Computed values

formula; case; theory; remark; result
pristine RuAl(110); ordered monolayer of the phosphonic acid C4H11O3P (R-PO(OH)2 → RPO3H* + ½ H2, R = butyl), packing density 3.19 molecules/nm², 2 per supercell; r2SCAN+rVV10 on rev-vdW-DF2 geometries; "not checked against measurements; r2SCAN+rVV10's magnetism here may be an artefact"; "reaction energy per molecule (from the uncoated surface and the gas, negative if favourable) -2.36 eV; work function of the uncoated surface 4.82 eV"
bare Ni(111) substrate; ordered monolayer of the sulfonic acid C12H26O3S (R-SO3H → RSO3* + ½ H2, R = dodecyl), packing density 3.21 molecules/nm², 1 per supercell; r2SCAN+rVV10 on rev-vdW-DF2 geometries; not checked against measurements; "reaction energy per molecule (from the uncoated surface and the gas, negative if favourable) -2.42 eV; work function of the uncoated surface 5.02 eV"
bare Ta(110) substrate; ordered monolayer of the amine C10H6F17N (R-NH2 → RNH2*, R = 1H,1H,2H,2H-perfluorodecyl), packing density 2.61 molecules/nm², 1 per supercell; r2SCAN+rVV10 on rev-vdW-DF2 geometries; not checked against measurements; "reaction energy per molecule (from the uncoated surface and the gas, negative if favourable) -2.03 eV; work function of the uncoated surface 5.02 eV"
bare Ag(111) substrate; ordered monolayer of the phosphonic acid C11H25O4P (R-PO(OH)2 → RPO3H* + ½ H2, R = 11-hydroxyundecyl), packing density 4.63 molecules/nm², 1 per supercell; rev-vdW-DF2; not checked against measurements; "reaction energy per molecule (from the uncoated surface and the gas, negative if favourable) -1.98 eV; reaction energy per area (from the uncoated surface and the gas, negative if favourable) -9.2 eV/nm²; work function of the uncoated surface 4.77 eV"
unpassivated θ-TaN(0001), Ta-terminated; ordered monolayer of the phosphonic acid C12H27O3P (R-PO(OH)2 → RPO3H* + ½ H2, R = dodecyl), packing density 3.36 molecules/nm², 1 per supercell; rev-vdW-DF2; "not checked against measurements; the uncoated surface has a lower, rebuilt form; a packing that reacted further is lower, so the layer may not last"; "reaction energy per molecule (from the uncoated surface and the gas, negative if favourable) -3.83 eV; reaction energy per area (from the uncoated surface and the gas, negative if favourable) -12.9 eV/nm²"
bare Re(0001); ordered monolayer of the phosphonic acid C6H7O3P (R-PO(OH)2 → RPO3H* + ½ H2, R = phenyl), 4.36 molecules per nm², 2 per cell; BEEF-vdW on rev-vdW-DF2 geometries; not checked against measurements; "reaction energy per molecule (from the uncoated surface and the gas, negative if favourable) -1.97 eV; work function of the uncoated surface 5.23 eV"
hydroxylated m-HfO2(-111) surface, 2.3 terminal OH groups and 2.3 bridging OH groups per nm²; ordered monolayer of the silanetriol C4H12O3Si (O-H* + R-Si(OH)3 → O-Si(OH)2R* + H2O, R = butyl), packing density 4.58 molecules/nm², 2 per supercell; optB88-vdW on rev-vdW-DF2 geometries; "not checked against measurements; the silanes aren't cross-linked"; reaction energy per molecule (from the uncoated surface and the gas, negative if favourable) -1.58 eV
pristine AlN(10-10); ordered monolayer of the carboxylic acid C12H24O3 (R-COOH → RCOO* + H*, R = 11-hydroxyundecyl, H* on a surface anion), packing density 3.24 molecules/nm², 1 per supercell; r2SCAN+rVV10 on rev-vdW-DF2 geometries; not checked against measurements; reaction energy per molecule (from the uncoated surface and the gas, negative if favourable) -5.72 eV
bare rutile TiO2(110); ordered monolayer of the sulfonic acid C6H6O3S (R-SO3H → RSO3* + H*, R = phenyl, H* on a surface anion), 5.23 molecules per nm², 2 per cell; optB88-vdW on rev-vdW-DF2 geometries; "not checked against measurements; sensitive to the slab's thickness; not every molecule is bonded to the surface; protons moved, so the layer isn't quite the equation's product"; reaction energy per molecule (from the uncoated surface and the gas, negative if favourable) -1.96 eV
clean wurtzite ZnO(10-10) slab; ordered monolayer of C6H6O (R-OH → RO* + H*, R = phenyl, H* on a surface anion), packing density 3.98 molecules/nm², 2 per supercell; optB88-vdW on rev-vdW-DF2 geometries; not checked against measurements; reaction energy per molecule (from the uncoated surface and the gas, negative if favourable) -2.01 eV
pristine TiC(100); ordered monolayer of the thiol C12H26S (R-SH → RS* + ½ H2, R = dodecyl), packing density 5.36 molecules/nm², 1 per supercell; rev-vdW-DF2; not checked against measurements; "reaction energy per molecule (from the uncoated surface and the gas, negative if favourable) -1.60 eV; reaction energy per area (from the uncoated surface and the gas, negative if favourable) -8.6 eV/nm²; work function of the uncoated surface 4.66 eV"
bare Pt(111) substrate; ordered monolayer of the phosphonic acid C7H9O3P (R-PO(OH)2 → RPO3H* + ½ H2, R = benzyl), packing density 5 molecules/nm², 2 per supercell; rev-vdW-DF2; not checked against measurements; "reaction energy per molecule (from the uncoated surface and the gas, negative if favourable) -0.91 eV; reaction energy per area (from the uncoated surface and the gas, negative if favourable) -4.5 eV/nm²; work function of the uncoated surface 5.97 eV"
bare Al(111); ordered monolayer of the carboxylic acid C13H10O2 (R-COOH → RCOO* + ½ H2, R = biphenyl-4-yl), 3.63 molecules per nm², 1 per cell; optB88-vdW on rev-vdW-DF2 geometries; "not checked against measurements; a thicker slab binds a little more weakly"; reaction energy per molecule (from the uncoated surface and the gas, negative if favourable) -2.80 eV
bare Ru(0001) substrate; ordered monolayer of the alcohol C10H5F17O (R-OH → RO* + ½ H2, R = 1H,1H,2H,2H-perfluorodecyl), packing density 2.27 molecules/nm², 1 per supercell; rev-vdW-DF2; not checked against measurements; "reaction energy per molecule (from the uncoated surface and the gas, negative if favourable) -1.32 eV; reaction energy per area (from the uncoated surface and the gas, negative if favourable) -3.0 eV/nm²; work function of the uncoated surface 5.34 eV"
bare rutile SnO2(110); ordered monolayer of the phosphonic acid C10H6F17O3P (R-PO(OH)2 → RPO3H* + H*, R = 1H,1H,2H,2H-perfluorodecyl, H* on a surface anion), 1.86 molecules per nm², 2 per cell; rev-vdW-DF2; "not checked against measurements; sensitive to the slab's thickness; protons moved, so the layer isn't quite the equation's product"; "reaction energy per molecule (from the uncoated surface and the gas, negative if favourable) -4.40 eV; reaction energy per area (from the uncoated surface and the gas, negative if favourable) -8.2 eV/nm²"
bare W(110) substrate; ordered monolayer of the thiol C11H25NS (R-SH → RS* + ½ H2, R = 11-aminoundecyl), packing density 4.72 molecules/nm², 1 per supercell; BEEF-vdW on rev-vdW-DF2 geometries; not checked against measurements; "reaction energy per molecule (from the uncoated surface and the gas, negative if favourable) -2.80 eV; work function of the uncoated surface 5.07 eV"
uncovered β-Ga2O3 (010) surface; ordered monolayer of the phosphonic acid C4H11O3P (R-PO(OH)2 → RPO3H* + H*, R = butyl, H* on a surface anion), packing density 2.91 molecules/nm², 2 per supercell; rev-vdW-DF2; "not checked against measurements; the uncoated surface has a lower, rebuilt form; protons moved, so the layer isn't quite the equation's product; includes a rearrangement of the surface"; "reaction energy per molecule (from the uncoated surface and the gas, negative if favourable) -4.00 eV; reaction energy per area (from the uncoated surface and the gas, negative if favourable) -11.6 eV/nm²"
bare Au(111) substrate; ordered monolayer of the sulfonic acid C8H18O3S (R-SO3H → RSO3* + ½ H2, R = octyl), packing density 3.92 molecules/nm², 2 per supercell; optB88-vdW on rev-vdW-DF2 geometries; "not checked against measurements; without the herringbone reconstruction"; reaction energy per molecule (from the uncoated surface and the gas, negative if favourable) -1.04 eV
bare Cu(110); ordered monolayer of the phosphonic acid C8H19O3P (R-PO(OH)2 → RPO3H* + ½ H2, R = octyl), 3.19 molecules per nm², 2 per cell; rev-vdW-DF2; "not checked against measurements; a thicker slab binds a little more weakly"; "reaction energy per molecule (from the uncoated surface and the gas, negative if favourable) -2.35 eV; reaction energy per area (from the uncoated surface and the gas, negative if favourable) -7.5 eV/nm²"
pristine NiAl(110); ordered monolayer of the carboxylic acid C9H18O2 (R-COOH → RCOO* + ½ H2, R = octyl), packing density 4.33 molecules/nm², 1 per supercell; r2SCAN+rVV10 on rev-vdW-DF2 geometries; not checked against measurements; "reaction energy per molecule (from the uncoated surface and the gas, negative if favourable) -2.11 eV; work function of the uncoated surface 4.90 eV"
bare m-WO3(001) surface; ordered monolayer of the phosphonic acid C6H2F5O3P (R-PO(OH)2 → RPO3H* + H*, R = pentafluorophenyl, H* on a surface anion), packing density 3.69 molecules/nm², 2 per supercell; optB88-vdW on rev-vdW-DF2 geometries; "not checked against measurements; protons moved, so the layer isn't quite the equation's product"; reaction energy per molecule (from the uncoated surface and the gas, negative if favourable) -2.54 eV
bare Ir(111) substrate; ordered monolayer of the phosphonic acid C12H11O3P (R-PO(OH)2 → RPO3H* + ½ H2, R = biphenyl-4-yl), packing density 5.24 molecules/nm², 2 per supercell; BEEF-vdW on rev-vdW-DF2 geometries; "not checked against measurements; a thicker slab probably binds a little more strongly"; reaction energy per molecule (from the uncoated surface and the gas, negative if favourable) -0.67 eV
bare ZrN(100); ordered monolayer of the amine C8H19N (R-NH2 → RNH2*, R = octyl), 4.77 molecules per nm², 1 per cell; r2SCAN+rVV10 on rev-vdW-DF2 geometries; not checked against measurements; "reaction energy per molecule (from the uncoated surface and the gas, negative if favourable) -1.59 eV; work function of the uncoated surface 2.28 eV"
pristine RuO2(110); ordered monolayer of the phosphonic acid C4H11O3P (R-PO(OH)2 → RPO3H* + H*, R = butyl, H* on a surface anion), packing density 3.4 molecules/nm², 2 per supercell; BEEF-vdW on rev-vdW-DF2 geometries; "not checked against measurements; r2SCAN+rVV10's magnetism here may be an artefact; a proton has passed between the heads, so the equation gives their average form; without spin, though the layer may be magnetic"; reaction energy per molecule (from the uncoated surface and the gas, negative if favourable) -2.60 eV